Simulation summary

## ScFeB2 [Pnma, no. 62], (112) surface
r²SCAN results
work function φ: 4.13 eV

## Cr7Nb5O24 [Cmm2, no. 35]
r²SCAN results
incompressibility: 229 GPa

## HgTe7 [P3121, no. 152]
HSE06 results
calculated direct band gap: 1.20 eV

## Li7MgGa3Al4O15 [C2/m, no. 12]
r²SCAN results
energy above the convex hull of competing phases: 32 meV/atom
E_coh per atom: 5.24 eV per atom

## KZn7Pd7NbF48 [P1, no. 1]
r2SCAN0 results
cell volume per atom: 12.6 Å³/atom

## Rb2Si4O9 [P-1, no. 2]
MS2 results
density ρ: 2.83 g cm⁻³
experiment: Rb2Si4O9 (amorphous): density = 2.862 g/cm³

## KIrSeS [P-3m1, no. 164]
r²SCAN results
modulus of elasticity in shear: 40 GPa
modulus of elasticity: 100 GPa

## La3YS6 [P21/m, no. 11]
HSE06 results
calculated direct band gap: 1.61 eV
calculated band gap including spin-orbit coupling: 1.59 eV

## Cs2KB6O10Br [Cm, no. 8], (110) surface
r²SCAN results
remark: may be polar
E_surf: 0.47 J/m^2

## Ru2Ga2Al [I4/mmm, no. 139], (001) surface
r²SCAN results
work function φ: 3.50 eV

## Co2Ni13 [P-1, no. 2]
r²SCAN results
density ρ: 9.26 g cm⁻³
energy above the convex hull of competing phases: 8 meV/atom
E_coh per atom: 4.66 eV per atom
DOS at the Fermi level: 1.03 per eV per atom

## FeIrSn [F-43m, no. 216]
r²SCAN results
maximum local magnetic moment: 3.19 Bohr magnetons
saturation magnetisation μ_0M_s: 0.63 T
absolute value of the spin polarization at E_F: 65 %
E(lowest non-FM order) − E(FM): 125 meV per magnetic atom

## Nb2MoIn [P4/nmm]
r²SCAN results
enthalpy of formation: -0.02 eV per atom

## SrMgSbCl [R-3m, no. 166]
a search for surface states (r2SCAN+rVV10) results
calculated total in-gap energy width of surface states: 0.00 eV
calculated energy by which filled surface states extend into the bandgap: 0.00 eV
calculated extent of unoccupied surface states into the band gap: 0.00 eV

## Zr2GaN [P63/mmc], neutral Ga vacancy
r²SCAN results
net magnetic moment of the vacancy supercell relative to the pristine supercell: 1.45 Bohr magnetons

## Ca2In2O5 [Pnma, no. 62], (001) surface
r²SCAN results
E_surf: 1.13 J/m^2

## Bi5Nb3O16 [P2, no. 3], (11-1) surface
r²SCAN results
remark: may be polar
E_surf: 0.92 J/m^2

## LaSmO2I2 [P4mm, no. 99]
r2SCANh results
remark: 4f levels left out
calculated electronic band gap: 4.64 eV

## Mg2PtGa [P63/mmc, no. 194], (0001) surface
RPBE results
ΔE_ads(OH) at the RPBE level: -1.07 eV
ΔE_ads(H2O) at the RPBE level: -0.60 eV
DFT-RPBE adsorption energy of OH relative to that of H2O: -0.47 eV

## pyrochlore Dy2Ru2O7
r²SCAN results
remark: 4f moments left out; the magnetic order is undecided
magnetic moment: 0.00 Bohr magnetons per atom

## ordered Hf0.25Ti0.75N [Pm-3m, no. 221], neutral N vacancy (V_N), N-rich
r²SCAN results
defect formation enthalpy ΔH_f: 2.80 eV

## alpha-WB [I41/amd], (112) surface
r²SCAN results
molecular NH3 adsorption energy (DFT, r2SCAN): -1.32 eV

## orthorhombic CaSnO3, H interstitial (H_i)
derived from the study of a defect (r2SCAN, against HSE06's band edges), and from the study of self-trapping (r2SCAN, with the carrier's self-interaction removed) results
energy change on substituting a proton for a hole: -1.37 eV

## Zn2BeWN4 [I-4, no. 82]
DD-r2SCANH with spin-orbit coupling results
calculated electronic band gap: 3.83 eV